{"formula": "La₂Ni₂O₅", "sg": "C2/c, no. 15", "case": "at 4 GPa", "xc": "HSE06", "maximum spin magnetic moment on a single atom [μB]": 1.684}
{"formula": "CrO₈RbS₂", "sg": "P-3, no. 147", "xc": "HSE06", "maximum spin magnetic moment on a single atom [μB]": 2.850}
{"formula": "Cl₆NiTi", "sg": "P-31m, no. 162", "xc": "HSE06", "maximum spin magnetic moment on a single atom [μB]": 1.607}
{"formula": "MgMn₄Se₂Te₃", "sg": "I-4m2, no. 119", "case": "spins ferromagnetic", "xc": "HSE06", "maximum spin magnetic moment on a single atom [μB]": 4.550}
{"formula": "F₆OsRb", "sg": "R-3m, no. 166", "xc": "PBEsol0", "maximum spin magnetic moment on a single atom [μB]": 2.327}
{"formula": "ClCr₂ISe₂", "sg": "Pmm2, no. 25", "case": "+3% biaxial strain in the (001) plane", "xc": "r2SCAN", "maximum spin magnetic moment on a single atom [μB]": 3.199}
{"formula": "AcFeIO₆", "sg": "P312, no. 149", "xc": "r2SCAN", "maximum spin magnetic moment on a single atom [μB]": 3.958}
{"formula": "F₆SrV", "sg": "R-3m, no. 166", "xc": "r2SCAN", "maximum spin magnetic moment on a single atom [μB]": 0.963}
{"formula": "Gd₂S₂Te", "sg": "P-3m1, no. 164", "xc": "PBEsol+U+SOC", "maximum spin magnetic moment on a single atom [μB]": 6.833, "maximum absolute m_orb over all atomic sites [μB]": 0.007}
{"formula": "NpSO5", "case": "sheet, +2.4% biaxial strain in its plane", "xc": "PBEsol", "maximum spin magnetic moment on a single atom [μB]": 0.769, "elastic strain energy [meV/atom]": 4.756, "mean in-plane stress (σxx + σyy)/2 (negative in compression) [N/m]": 1.077}
{"formula": "C₁₂H₁₁Cl₃CoN₆", "sg": "P-1, no. 2", "case": "at 2 GPa", "xc": "r2SCAN+SOC", "maximum spin magnetic moment on a single atom [μB]": 2.552, "maximum absolute m_orb over all atomic sites [μB]": 0.089}
{"formula": "KNp₂Te₆", "sg": "Immm, no. 71", "case": "+1% biaxial strain in the (001) plane", "xc": "r2SCAN+SOC", "remark": "doubtful: the k-mesh, or the interpolation on it, may be too coarse", "maximum spin magnetic moment on a single atom [μB]": 3.303}